{"formula": "methylated a-SiO2 slab modeling SiOCH, bearing 2.8 Si-CH3 groups and 1.4 OH groups per nm²", "case": "reaction Ru(tmm)(CO)3 → Ru(tmm)(CO)2* + CO (Ru(tmm)(CO)3 = tricarbonyl(trimethylenemethane)ruthenium) at a full inhibitor layer of butylphosphonic acid (bound by BuPO3H2 + OH* → PC4H10O3* + H2O; 0.7 per nm²), 1.45 nm² supercell, gas pressure 10 Pa", "xc": "transition-state theory on ωB97M-V//r2SCAN+rVV10", "remark": "not checked against measurements; one patch of a glass that a learned potential made; the slab may have a lower form; with estimated vibrations", "Arrhenius activation energy of the surface reaction starting from the adsorbed state at 250 °C [eV]": 1.62, "log10 of the surface reaction rate constant relative to the adsorbed state, k in s⁻¹, T = 250 °C": -2.5, "log k_b (base 10, backward reaction, s⁻¹) at 250 °C": 11.1, "E_a for desorption of the gaseous product (Arrhenius, 250 °C) [eV]": 0.17, "lg(k_des/s⁻¹) for gaseous product desorption, T = 250 °C": 12.4, "log10 of the reactive sticking probability at 250 °C": -14.9}
{"formula": "Cu2O(100) with 5.6 bridging OH per nm² (a model of copper's native oxide)", "case": "reaction Mo(C6H6)2 → Mo(C6H6)* + C6H6, 1.43 nm² cell, gas at 10 Pa", "xc": "transition-state theory on optB88-vdW//r2SCAN+rVV10", "remark": "r2SCAN+rVV10 missed its lab check on sticking probabilities; a higher saddle may lie on the way; a lower path may exist; an unconfirmed saddle; its electronic state is in doubt; with estimated vibrations", "Arrhenius activation energy of the surface reaction starting from the adsorbed state at 250 °C [eV]": 1.54, "log10 of the surface reaction rate constant relative to the adsorbed state, k in s⁻¹, T = 250 °C": -1.2}
{"formula": "bare copper(111)", "case": "reaction Hf(NMe2)4 → C8H23HfN4* + H* (by C-H scission; Hf(NMe2)4 = tetrakis(dimethylamido)hafnium) at a full inhibitor layer of diethyl sulfide (bound by Et2S → C4H9S* + ½ H2; 2.7 per nm²), less one molecule per cell,, 1.48 nm² supercell, gas pressure 10 Pa", "xc": "transition-state theory on rev-vdW-DF2//r2SCAN+rVV10", "remark": "not checked against measurements; with estimated vibrations", "Arrhenius activation energy of the surface reaction starting from the adsorbed state at 250 °C [eV]": 1.14, "log10 of the surface reaction rate constant relative to the adsorbed state, k in s⁻¹, T = 250 °C": -1.1, "log k_b (base 10, backward reaction, s⁻¹) at 250 °C": 8.5, "log10 of the reactive sticking probability at 250 °C": -13.1}
{"formula": "amorphous HfO2 surface bearing 6.7 OH groups per nm²", "case": "reaction Hf(NMe2)4 → HfC8H24N4(H)* (in which the surface's O-H bond parts, with what it took from the surface in brackets; Hf(NMe2)4 = tetrakis(dimethylamido)hafnium) at a full inhibitor layer of hexanethiol (bound by HexSH + OH* → C6H13S* + H2O; 4.2 per nm²), less one molecule per cell,, 1.19 nm² supercell, gas pressure 10 Pa", "xc": "transition-state theory on r2SCAN+rVV10", "remark": "not checked against measurements; from a constrained structure, not a true saddle; one patch of a glass that a learned potential made; the reference layer relaxed to a lower form; the top may be a constrained point on the way into the layer; with estimated vibrations", "Arrhenius activation energy of the surface reaction starting from the adsorbed state at 250 °C [eV]": 0.44, "log10 of the prefactor of the reaction from the adsorbed state in s⁻¹ at 250 °C": 12.1, "log10 of the surface reaction rate constant relative to the adsorbed state, k in s⁻¹, T = 250 °C": 7.9, "log k_b (base 10, backward reaction, s⁻¹) at 250 °C": 11.1, "log10 of the gross forward rate per site in s⁻¹ at 250 °C, not corrected for the reverse reaction": -0.7}
{"formula": "bare ruthenium(0001)", "case": "reaction Ru(tmm)(CO)3 → Ru(tmm)(CO)2* + CO* (Ru(tmm)(CO)3 = tricarbonyl(trimethylenemethane)ruthenium) at a full inhibitor layer of HCOOH (bound by HCOOH → CHO2* + ½ H2; 7.6 per nm²), less one molecule per cell,, 1.57 nm² supercell, gas pressure 10 Pa", "xc": "transition-state theory on r2SCAN+rVV10", "remark": "not checked against measurements; from a constrained structure, not a true saddle; the inhibitors move aside, over an unknown barrier; the top may be a constrained point on the way into the layer; with estimated vibrations", "Arrhenius activation energy of the surface reaction starting from the adsorbed state at 250 °C [eV]": 0.90, "log10 of the prefactor of the reaction from the adsorbed state in s⁻¹ at 250 °C": 12.7, "log10 of the surface reaction rate constant relative to the adsorbed state, k in s⁻¹, T = 250 °C": 4.0, "log k_b (base 10, backward reaction, s⁻¹) at 250 °C": 7.4, "log10 of the gross forward rate per site in s⁻¹ at 250 °C, not corrected for the reverse reaction": -1.7}
{"formula": "bare platinum(111)", "case": "reaction [C5H14NSi]* + HfCl4 → Cl* + [C5H14NSi]HfCl3* at a full inhibitor layer of (dimethylamino)trimethylsilane (bound by SiMe3(NMe2) → SiC5H14N* + ½ H2; 1.8 per nm²), 1.67 nm² supercell, gas pressure 10 Pa", "xc": "transition-state theory on r2SCAN+rVV10", "remark": "not checked against measurements; from a constrained structure, not a true saddle; the top may be a constrained point on the way into the layer; with estimated vibrations", "Arrhenius activation energy of the surface reaction starting from the adsorbed state at 250 °C [eV]": 0.30, "log10 of the prefactor of the reaction from the adsorbed state in s⁻¹ at 250 °C": 12.1, "log10 of the surface reaction rate constant relative to the adsorbed state, k in s⁻¹, T = 250 °C": 9.2, "log k_b (base 10, backward reaction, s⁻¹) at 250 °C": 2.9, "log10 of the gross forward rate per site in s⁻¹ at 250 °C, not corrected for the reverse reaction": 0.7}
{"formula": "amorphous TiO2 with 4.1 OH per nm²", "case": "reaction C3H9OSi* + H2 → C3H10OSi + H* at a full inhibitor layer of (dimethylamino)trimethylsilane (bound by SiMe3(NMe2) + H* → SiC3H9* + C2H7N; 3.4 per nm²), 1.46 nm² cell, gas at 10 Pa", "xc": "transition-state theory on rev-vdW-DF2//r2SCAN+rVV10", "remark": "r2SCAN+rVV10 missed its lab check on layers' densities and losses; one patch of a glass that a learned potential made", "Arrhenius activation energy of the surface reaction starting from the adsorbed state at 250 °C [eV]": 1.72, "log10 of the surface reaction rate constant relative to the adsorbed state, k in s⁻¹, T = 250 °C": -5.7, "log10 of the reactive sticking probability at 250 °C": -19.4}
{"formula": "bare tungsten(110)", "case": "reaction HfCp(OMe)3 → C8H13HfO3* + H* (by C-H scission; HfCp(OMe)3 = (cyclopentadienyl)trimethoxohafnium) at a full inhibitor layer of bis(dimethylamino)dimethylsilane (bound by SiMe2(NMe2)2 → SiC4H12N* + C2H6N*; 1.3 per nm²), less one molecule per cell,, 1.48 nm² supercell, gas pressure 10 Pa", "xc": "transition-state theory on r2SCAN+rVV10", "remark": "not checked against measurements; with estimated vibrations", "Arrhenius activation energy of the surface reaction starting from the adsorbed state at 250 °C [eV]": 0.08, "log10 of the prefactor of the reaction from the adsorbed state in s⁻¹ at 250 °C": 13.1, "log10 of the surface reaction rate constant relative to the adsorbed state, k in s⁻¹, T = 250 °C": 12.4, "log k_b (base 10, backward reaction, s⁻¹) at 250 °C": 2.7, "log10 of the reactive sticking probability at 250 °C": 0.0}